First-principles data

We ran optB88-vdW on Cd1 F6 K1 Y1 (P312) and found that its cell volume per atom is 18 Å3/atom.

We ran DFT (PBEsol) on B2 Ba2 Ca1 O2 Se4 (P-1) and found that its CBM effective mass is 0.79 m_e.

When Al2 Ba1 Ga1 Si1 (I4mm) is calculated with DFT (r2SCAN) (remark: without LO-TO splitting), the highest optical phonon frequency at Γ is 306 cm-1.

We ran DFT (r2SCAN) on Al1 Ga1 Zn4 (Pmmm) and found that its cell parameter a is 2.912 Å, its unit cell dimension b is 3.906 Å, its lattice parameter c is 8.021 Å, its ρ_calc is 6.520 g/cc and its avg. NN distance rNN is 2.666 Å.

We ran PET-OMAD-S (machine-learned potential) on Al4 As3 In2 P3 (P3m1) and found that its elastic modulus C44 is 28.54 GPa, its Voigt-Reuss-Hill Poisson ratio ν_VRH is 0.287, its empirical-model Hv is 5.171 GPa, its polycrystalline longitudinal elastic wave velocity vl is 5.429 km s⁻¹, its transverse acoustic velocity vT in polycrystalline form is 2.965 km s⁻¹ and its Debye temperature from elastic constants is 344.8 K.

We ran hybrid DFT (HSE06) on C3 Nb1 Si2 (Imm2) and found that its computed VBM–CBM gap is 0.0 eV.

When Ir1 La1 P2 Ru1 (I-4m2) is calculated with DFT (PBEsol), the cell volume per atom is 17 Å3/atom.

We ran BEEF-vdW on Zn2SiS4 (Fd-3m) and found that its ΔEf is -0.5 eV atom⁻¹.

We ran HISS on Ca2 Li1 Pd2 (Immm) and found that its computed VBM–CBM gap is 0.0 eV.

Experiment gives Al1 Ti1 (P4/mmm) a formation enthalpy of -75 kJ/mol. We ran AM05 on Al1 Ti1 (Cm) (remark: doubtful: it includes the strain energy of another functional's geometry) and found that its ΔEf is -0.3 eV atom⁻¹.

When As2 Cd2 Ge1 P1 Sb1 Si1 (P1) is calculated with DFT-LDA, the CBM effective mass is 0.04 m_e.

We ran DFT (PBEsol) on Al1 Ga1 S2 Se1 Te1 Zn1 (P1) and found that its polycrystalline shear modulus in the Voigt-Reuss-Hill approximation is 25.30 GPa, its Hill Young's modulus EH is 63.66 GPa, its Voigt-Reuss-Hill Poisson ratio ν_VRH is 0.258, its polycrystalline longitudinal elastic wave velocity vl is 4.225 km s⁻¹ and its transverse acoustic velocity vT in polycrystalline form is 2.412 km s⁻¹.

When Bi1 Ca2 O1 Sb1 Sr2 (I4mm) (uniaxial strain ε = -2% along [001]) is calculated with DFT (r2SCAN), the cell parameter a is 4.830 Å, the lattice parameter c is 16.74 Å, the ρ_calc is 5.120 g/cc, the avg. NN distance rNN is 2.764 Å, the min. Sb–1NN distance is 3.278 Å and the longest Sb–neighbour distance in the first coordination sphere is 3.451 Å.

When Bi3 Cu1 Hf2 (P-4m2) is calculated with hybrid DFT (HSE06), the lowest optical phonon frequency at Γ (imaginary shown as negative) is 52.65 cm-1.

We ran HISS+SOC on As3 Ga1 In3 Sb1 (Pm) and found that its computed VBM–CBM gap is 0.2 eV.

When As2 Au1 Cs4 Cu1 (C2/m) (at 4 GPa) is calculated with PET-OMat-S (machine-learned potential), the cell volume per atom is 31 Å3/atom.